| Crystal | Case | Functional | Remark | log10(D [cm²/s]) (q = +1, T = 100 °C) | log10(D [cm²/s]) (q = +1, T = 200 °C) | log10(D [cm²/s]) (q = +1, T = 300 °C) | log10(D [cm²/s]) (q = +1, T = 400 °C) |
|---|---|---|---|---|---|---|---|
| hydrogen interstitial (H_i) in a-In-Al-Zn-O with In:Al:Zn = 3:1:2 | 154-atom supercell, sample 4 | HSE06 + transition-state theory with r2SCAN prefactors | a learned potential made the glass; the activation energy is too high, to judge by measurements on In-Ga-Zn oxides | -20.7 | -16.7 | -14.1 | -12.3 |